Calculated properties

[SCAN] rhombohedral LaLuPS [R3m]: density of electronic states g(E) within roughly 0.2 eV on either side of the Fermi level = 0.325 states/eV per atom, average vF = 7.068 10⁵ m/s
[DFT (r2SCAN)] Mg3Zn3S2Se2Te2 [P1]: CBM effective mass = 0.19 m0
[hybrid DFT (HSE06)] rhombohedral In4NP3 [R3m] (remark: doubtful: the average over energy may be far from the value at the Fermi level itself, and can even change the other way): density of electronic states g(E) within roughly 0.2 eV on either side of the Fermi level = 0.033 states/eV per atom
[hybrid DFT (HSE06)] orthorhombic TiRh5 [Cmmm], uniaxial strain ∥ [001]: -1%: theoretical energy gap = 0.00 eV
[r²SCAN+SOC] monoclinic Mg4Pt3AuGa2 [C2], under biaxial strain of +1% in the (001) plane: cell volume per atom = 17.9 Å³ per atom
[hybrid DFT (HSE06)] cotunnite-type barium hydride: theoretical energy gap = 3.78 eV
[DFT (PBEsol)] tetragonal Mg3ZnS4 [I-42m]: lowest q = 0 optical phonon frequency ν_opt (minus sign if imaginary) = 106.6 1/cm, ⟨ε∞⟩ = 4.559, isotropically averaged refractive index n(λ → ∞) = 2.135, Δn (ne − no) = 0.001
[DFT (r2SCAN)] rhombohedral NaLuPo2 [R-3m], uniaxial strain ∥ [11-20]: +2.4%: ε(0) = 15.9